Simulation summary

amorphous Si3N4 with F and NH surface densities of 4.3 and 4.3 nm⁻², respectively, etch step F2(g) → F (on a further H) + F (on a further N), with the surface's N-H parted, which frees HF (the first reaction of F2 near the Si-N back bond of (*N)3SiF), near the site: one N that starts bonded to Si at 1.74, Si at 1.77 and Si at 1.79 Å, 1.16 nm² cell by HSE06-D3(BJ)//r²SCAN+rVV10 (remark: not checked against measurements; one patch of a glass that a learned potential made; one site of one small amorphous model; the surface is metastable, as it has a lower form) → pre-reaction adsorption energy (negative = favorable) 0.11 eV
TiSi2 (titanium disilicide) (#63), substrate-free layer, 2.93 nm thick, parallel to the (010) plane, 21 atomic layers thick, Si surface and Ti subsurface layers on each side, 1.99 Å apart before relaxation by PBEsol on rescaled r²SCAN geometries (remark: not checked against measurements) → E − E_bulk per atom (0 K, μ of excess atoms set to that of diamond-cubic Si) 0.102 eV atom⁻¹, excess energy per unit nominal surface area at 0 K with diamond-structure silicon as the reference for surplus atoms 1.72 J/m2
clean Ru(0001), band of the antisymmetric Co-C stretch of CH bonded to two C and Co (one mode per cell) at the reacting site after the step CoCp(CO)2 → Co(C5H5)(CO)* + CO*, slab model with a cell area of 1.0 nm² by rev-vdW-DF2 (remark: not checked against measurements; the product may have lower forms) → IIR per cell (E ⊥ surface) 0.0 km/mol
diamond cubic Si (Fd-3m), Sb on Si's site next to Se on Si's site, in its lowest form at each charge by HSE06 hybrid DFT (remark: the pair may not be bound) → ε(+2/+1) − E_VBM at ΔV/V = +1.5% (hydrostatic) 0.031 eV
α-cristobalite SiO2(101) slab bearing 4.9 single silanols (≡Si-OH) per square nanometer of surface, band of the O-H stretch of weakly hydrogen-bonded OH bonded to Si (the higher in wavenumber of 2 such; 3 modes per cell) at the reacting site before the step O-H* + SiPh(OMe)3 → O-SiPh(OMe)2* + MeOH, slab model with a cell area of 1.6 nm² by GGA-PBEsol (remark: not checked against measurements; rough, from few k-points) → in-plane IR intensity per cell (x + y) 1200 km/mol
non-crystalline In-Zn oxide of metal composition In:Zn = 2:1, O atom (bonded to 3 In; 3.77 Å from the defect) at interstitial H (charge -1; as H on metal; nearest metals In at 1.8 Å, In at 1.8 Å, In at 3.2 Å, In at 3.5 Å and In at 3.6 Å) by r2SCAN meta-GGA (remark: such values missed their lab check; a learned potential made the glass; usually not the lowest form at this charge; includes a lasting rearrangement of the glass) → ¹⁷O quadrupolar coupling constant C_Q 3.36 MHz, asymmetry parameter of the nuclear quadrupole interaction 0.42
clean Pt(111), ordered monolayer of the phosphonic acid C2H7O3P (R-PO(OH)2 → RPO3H* + ½ H2, R = ethyl), molecules packed at 3.75 per nm², 1 to a cell by BEEF-vdW on rev-vdW-DF2 geometries (remark: this kind of calculation missed its lab check; such changes were mostly too negative) → ΔWF upon coating -1.59 eV
polar Pca2_1 Hf0.5Zr0.5O2(001) slab between the O faces of two IrO2(100) electrodes shorted together, 8 cation planes thick, ordered alloy, rutile IrO2 strained to fit the film, abrupt single-domain model, polarization counted from cubic fluorite, with 1/2 O added and 1/2 H added for each outermost cation at its top interface, polarized toward the top interface by PBEsol on r²SCAN+rVV10 geometries (remark: the same calculation in HSE06 missed its lab check; sensitive to spin) → electron SBH at the interface on the tail side of the polarization vector 3.11 eV, n-type SBH (polarization into the interface) 3.24 eV, depth of the valence-band maximum below the electrode Fermi level (P away from the interface) 0.94 eV, Φp (P pointing toward the interface) 0.82 eV
hexafluorobutadiene adsorbed on GaN(0001), with NH2 on three in four of the top Ga atoms and NH3 on the rest, adsorbed without dissociation, 0.95/nm² by r²SCAN+rVV10 (remark: the slab has an unscreened polarization field; at best metastable, as a reacted form is lower in r2SCAN+rVV10) → net QTAIM charge of the adsorbate -0.05 e, vacuum energy level shift on adsorption 0.06 eV
monoclinic HfO2 (P21/c), N on O's site next to interstitial Cu, charge +2, on the O site with 3 Hf at 2.04 to 2.14 Å, atom: Cu with 1 N at 1.84 Å, 3 O at 1.84 to 1.89 Å and 2 Hf at 2.56 Å, part of the defect by r²SCAN ΔSCF (remark: such values missed their lab check, which had only other elements; less sure, as charge may have moved towards the hole) → Cu 2p core-level binding energy shift relative to substitutional Cu on the Hf site in charge state -3 5.80 eV, core-hole screening contribution to the Cu 2p binding-energy shift with respect to substitutional Cu_Hf with charge -3 -1.94 eV
HCl-induced splitting of Ge(OH)-OGeOH (GeO model cluster) at its Ge–O bond under aqueous conditions, 3 additional explicit waters, 1 M preassociated etchant, second alternative path, associative mechanism by PBE0-D3(BJ)/SMD//B3LYP-D4 (remark: this method missed its lab check; rough, as a constrained structure stands in for a saddle) → Gibbs free energy barrier at 25 °C (largest rise from the reactants or any preceding minimum) 37.3 kJ mol⁻¹
single Zr adatom at a close-packed step of fcc Co(100) by transition-state theory on r²SCAN+rVV10 with RPBE's prefactor (remark: this method missed its lab check on barriers; only a scale, as the barrier is under 3 kT) → jump rate per path parallel to the step at its foot, 100 °C 7.7e+10 s⁻¹, jump rate per path parallel to the step at its foot, 250 °C 1.8e+11 s⁻¹, jump rate per path parallel to the step at its foot, 400 °C 2.8e+11 s⁻¹
Si3H8* → SiH3SiH2SiH2* + H* on I-precovered, Si-terminated Mo3Si(110) (5.9 I/nm²), periodic surface cell of 1.35 square nanometres by RPBE//rev-vdW-DF2 (remark: not checked against measurements; it may split as it lands) → energy of reaction with all species adsorbed separately 1.26 eV
Ge (germanium), Si_Ge–Si_Ge pair, at the measured lattice, charge 0, D3d symmetry, atom: one of the defect's two Si, with 1 Si and 3 Ge as neighbours by r2SCAN meta-GGA → Einstein frequency along the stiffest axis (all other atoms fixed) 353 cm^-1, ν̃_E (intermediate-stiffness axis, all other atoms fixed) 345 cm^-1, single-atom vibrational frequency in the softest direction with all other atoms frozen 344 cm^-1
surface reaction CH3CH2OH_ads → CH2CH2OH_ads + H_ads on Rh(111) with 9.9 × 10¹⁴ cm⁻² of preadsorbed F, periodic surface cell of 1.01 square nanometres by r²SCAN+rVV10//rev-vdW-DF2 (remark: the same calculation in rev-vdW-DF2 missed its lab check on clean surfaces' barriers; the slab's lower magnetic state isn't used) → barrier height from the adsorbed reactant to the transition state 0.73 eV, Ea of the reverse step, with the products adsorbed apart as the reference 0.27 eV, transition-state destabilization relative to the clean surface, both energies referenced to the gas (positive = less stable) -0.73 eV
GaP (gallium(III) phosphide), Ag_Ga center, net magnetization 2 μB (q = 0), 1 μB (q = -1) by HSE06 hybrid DFT (remark: the spin is unsure; from an extrapolated curve; such barriers missed their lab check, and real ones can be far lower) → classical thermal barrier for hole capture from the 1D configuration-coordinate model, starting charge state -1 0.26 eV